First-principles data

We ran EAM (force field) on Fe₈Co₅Pd₃ [Cmm2] (+3% biaxial strain in (001), no Poisson relaxation) (remark: doubtful: it relaxed to a cell whose proportions differ from the given one's by over 8%) and found that its energy relative to the unstrained structure is 25.79 meV/atom and its mean in-plane normal stress in the tension-positive convention is 10.58 GPa.
When LuGaPAs [Pmm2] (+1.6% (010) biaxial strain) is calculated with DFT (PBEsol), the energy relative to the unstrained structure is 4.556 meV/atom and the mean in-plane normal stress in the tension-positive convention is 1.845 GPa.
When TiNb₂TaO₈ [Pm] (+0.8% (010) biaxial strain) is calculated with SevenNet-l3i5 (machine-learned potential), the energy relative to the unstrained structure is 1.371 meV/atom and the mean in-plane normal stress in the tension-positive convention is 2.317 GPa.
We ran Tersoff (force field) on 4H-germanium (-1% (0001) biaxial strain) and found that its energy relative to the unstrained structure is 2.650 meV/atom and its mean in-plane normal stress in the tension-positive convention is -1.905 GPa.
We ran bond-order (force field) on Cd₃SeTe₂ [P3m1] (-3.6% [0001] uniaxial strain, lateral dimensions fixed) and found that its energy relative to the unstrained structure is 7.860 meV/atom and its uniaxial tensile stress (negative in compression) is -2.166 GPa.
We ran PET-OMat-S (machine-learned potential) on Ba₂PCl [R3̄m] (+4.5% uniaxial strain parallel to [11̄00]) and found that its energy relative to the unstrained structure is 9.825 meV/atom and its uniaxial tensile stress (negative in compression) is 1.955 GPa.
We ran PET-OMAD-S (machine-learned potential) on AuSn₈Sb [C222] (+2.25% biaxial strain in (001), no Poisson relaxation) and found that its energy relative to the unstrained structure is 9.262 meV/atom and its mean in-plane normal stress in the tension-positive convention is 2.311 GPa.
When rutile-type silica (+1.5% uniaxial strain parallel to [100]) is calculated with non-SCC DFTB (tight binding), the energy relative to the unstrained structure is 1.731 meV/atom and the uniaxial tensile stress (negative in compression) is 5.094 GPa.
When zinc-blende ZnS [F4̄3m] (-1% uniaxial strain parallel to [110]) is calculated with PBE+D3(BJ), the energy relative to the unstrained structure is 0.580 meV/atom and the uniaxial tensile stress (negative in compression) is -0.913 GPa.
We ran MACE-MPA-0 (machine-learned potential) on KHg [P1̄] (+1.5% (001) biaxial strain) and found that its energy relative to the unstrained structure is 0.799 meV/atom and its mean in-plane normal stress in the tension-positive convention is 0.209 GPa.
When antifluorite potassium oxide [Fm3̄m] (+1.6% [111] uniaxial strain, lateral dimensions fixed) is calculated with DFT-LDA, the energy relative to the unstrained structure is 0.782 meV/atom and the uniaxial tensile stress (negative in compression) is 0.777 GPa.
When La₂NP [R3̄m] (-1.5% (0001) biaxial strain) is calculated with PET-MAD-S 1.6 (machine-learned potential), the energy relative to the unstrained structure is 4.641 meV/atom and the mean in-plane normal stress in the tension-positive convention is -2.350 GPa.